Within r2SCAN+rVV10, Bi3Te2S (#164) is found to have a nearest-neighbour bond length d(Bi–S) of 2.78 Å, a NN Bi–Bi separation of 3.02 Å and a nearest-neighbour bond length d(Bi–Te) of 3.06 Å.
Within r²SCAN, Si vacancy in 3C-SiC (F-43m) (remark: v_Si can rearrange into a lower defect) is found to have an acceptor level (0/-) above Ev of 0.99 eV.